{"compound": "AlFe7", "space_group": "I4/mmm", "system": "biaxially strained by +1.2% in the (001) plane", "method": "r2SCAN", "DOS within ~0.2 eV of EF [states/eV per atom]": 0.530, "spin polarization near the Fermi level [%]": -36.37, "maximum local spin moment [μ_B]": 2.714, "M_orb for the most magnetic atomic species [μ_B]": 0.044, "E_strained − E_unstrained [meV/atom]": 2.453, "average in-plane stress (tensile positive) [GPa]": 2.629}
{"compound": "In3Co4Mn", "space_group": "R-3m", "method": "r2SCAN", "DOS within ~0.2 eV of EF [states/eV per atom]": 0.884, "spin polarization near the Fermi level [%]": -48.90, "maximum local spin moment [μ_B]": 3.652}
{"compound": "Ti3Sn", "space_group": "Pm-3m", "system": "+3.38% shear strain between [110] and [001]", "method": "HSE06", "DOS within ~0.2 eV of EF [states/eV per atom]": 0.844, "E_strained − E_unstrained [meV/atom]": 6.762, "shear stress τ [GPa]": 3.539}
{"compound": "Pd2LaBaP2", "space_group": "P-3m1", "system": "biaxially strained by -1.2% in the (0001) plane", "method": "SG4", "DOS within ~0.2 eV of EF [states/eV per atom]": 0.262, "E_strained − E_unstrained [meV/atom]": 4.478, "average in-plane stress (tensile positive) [GPa]": -2.723}
{"compound": "CoTe5", "space_group": "Cmmm", "method": "r2SCAN", "remark": "doubtful", "DOS within ~0.2 eV of EF [states/eV per atom]": 0.361}
{"compound": "B4P2BiSb", "space_group": "P3m1", "method": "WC", "DOS within ~0.2 eV of EF [states/eV per atom]": 0.096}
{"compound": "TiV4C5", "space_group": "R-3m", "system": "at p = 6 GPa", "method": "AM05", "DOS within ~0.2 eV of EF [states/eV per atom]": 0.409}
{"compound": "ZrTi2S2Se4", "space_group": "P3m1", "method": "OFR2", "DOS within ~0.2 eV of EF [states/eV per atom]": 0.284}
{"compound": "AlRuHf4C2", "space_group": "P-6m2", "method": "r2SCAN", "DOS within ~0.2 eV of EF [states/eV per atom]": 0.523}
{"compound": "Ga2PbZnBa", "space_group": "Imm2", "method": "HSE12s", "DOS within ~0.2 eV of EF [states/eV per atom]": 0.216}
{"compound": "AlCuAgPt", "space_group": "Pmmm", "system": "applied [010]–[100] shear of +2.25%", "method": "rev-vdW-DF2", "DOS within ~0.2 eV of EF [states/eV per atom]": 0.376, "average Fermi velocity [10⁵ m/s]": 7.048, "E_strained − E_unstrained [meV/atom]": 2.105, "shear stress τ [GPa]": 2.023}
{"compound": "Al3N2As", "space_group": "I-4m2", "system": "biaxially strained by +1.5% in the (001) plane", "method": "LDA", "DOS within ~0.2 eV of EF [states/eV per atom]": 0.052, "E_strained − E_unstrained [meV/atom]": 0.860, "average in-plane stress (tensile positive) [GPa]": 1.303}
{"compound": "MgAg7", "space_group": "Fmmm", "method": "LDA", "DOS within ~0.2 eV of EF [states/eV per atom]": 0.280}
{"compound": "W", "space_group": "Pm-3n", "system": "+2% uniaxial strain along [111]", "method": "LAK", "remark": "doubtful: the k-mesh, or the interpolation on it, may be too coarse", "DOS within ~0.2 eV of EF [states/eV per atom]": 0.294}
{"compound": "La4Au3Pb", "space_group": "Pmm2", "method": "r²SCAN+SOC", "DOS within ~0.2 eV of EF [states/eV per atom]": 0.895}
{"compound": "AlCoBa2", "space_group": "R3m", "method": "r2SCAN", "DOS within ~0.2 eV of EF [states/eV per atom]": 1.149, "average Fermi velocity [10⁵ m/s]": 2.074, "G_VRH [GPa]": 3.61, "E_VRH [GPa]": 10.09, "elastic stiffness constant C11 [GPa]": 32.15, "elastic stiffness constant C12 [GPa]": 22.70}
{"compound": "TaO2", "space_group": "Fmm2", "method": "LDA", "DOS within ~0.2 eV of EF [states/eV per atom]": 0.575, "average Fermi velocity [10⁵ m/s]": 2.390}
{"compound": "CrCaH6", "space_group": "R-3", "method": "HSE06", "DOS within ~0.2 eV of EF [states/eV per atom]": 0.099, "spin polarization near the Fermi level [%]": -5.93, "maximum local spin moment [μ_B]": 2.341}
{"compound": "LiCo2Si", "space_group": "Fm-3m", "method": "PBEsol", "DOS within ~0.2 eV of EF [states/eV per atom]": 0.590, "average Fermi velocity [10⁵ m/s]": 3.784}
{"compound": "MnFe3Co", "space_group": "I4mm", "system": "on the lattice of MnFe3Pt", "method": "TASK", "DOS within ~0.2 eV of EF [states/eV per atom]": 0.777, "spin polarization near the Fermi level [%]": -70.12, "maximum local spin moment [μ_B]": 3.525}
{"compound": "SnFeCa", "space_group": "P4/nmm", "method": "MS-PBEl", "DOS within ~0.2 eV of EF [states/eV per atom]": 0.836, "spin polarization near the Fermi level [%]": -36.60, "maximum local spin moment [μ_B]": 2.710}
{"compound": "In3Ru2Ti3", "space_group": "P-62m", "method": "optPBE-vdW", "DOS within ~0.2 eV of EF [states/eV per atom]": 0.812}
{"compound": "MoOBr2", "space_group": "C2/m", "system": "at 6 GPa", "method": "rev-vdW-DF2", "DOS within ~0.2 eV of EF [states/eV per atom]": 0.361}
{"compound": "CrW2NbN2", "space_group": "P4mm", "method": "PBEsol", "DOS within ~0.2 eV of EF [states/eV per atom]": 0.341}
{"compound": "W5Nb3", "space_group": "Im-3m", "system": "biaxially strained by -1.2% in the (001) plane", "method": "r²SCAN+SOC", "DOS within ~0.2 eV of EF [states/eV per atom]": 0.442}
{"compound": "CdAg7", "space_group": "Fmmm", "method": "HSE06", "DOS within ~0.2 eV of EF [states/eV per atom]": 0.239}
{"compound": "Co4IrRu", "space_group": "C2/m", "method": "BEEF-vdW", "DOS within ~0.2 eV of EF [states/eV per atom]": 1.379, "spin polarization near the Fermi level [%]": -43.12, "maximum local spin moment [μ_B]": 1.866}
{"compound": "Co2TiAs2", "space_group": "P-3m1", "system": "uniaxially strained by +1.5% along [1-100], zero transverse strain", "method": "LDA", "DOS within ~0.2 eV of EF [states/eV per atom]": 0.884}
{"compound": "AlCu2Zr5", "space_group": "I4/mmm", "method": "LDA (VWN)", "DOS within ~0.2 eV of EF [states/eV per atom]": 0.805}
{"compound": "PdIr3Sm2Si4", "space_group": "P-4m2", "method": "HSEsol", "DOS within ~0.2 eV of EF [states/eV per atom]": 0.405, "spin polarization near the Fermi level [%]": 9.46, "maximum local spin moment [μ_B]": 5.119}
{"compound": "NiCoZr2Si2", "space_group": "C2/m", "system": "-0.75% strain applied along the [100] axis", "method": "HSE06", "DOS within ~0.2 eV of EF [states/eV per atom]": 0.361, "E_strained − E_unstrained [meV/atom]": 0.735, "uniaxial normal stress (compression negative) [GPa]": -2.227}
{"compound": "Zr3O", "space_group": "P6322", "system": "at p = 10 GPa", "method": "PBEsol", "DOS within ~0.2 eV of EF [states/eV per atom]": 0.633}